DFT results

According to r2SCAN, a La substitutional on Ba in double perovskite Ba$_{2}$ZnReO$_{6}$ (1 out of 8) (remark: doubtful) has a substitution energy of -1.0 eV.
According to PBEsol, a P substitutional on C in C1 Ge3 Si1 (C2/m) (1 out of 6) has a substitution energy of -1.9 eV.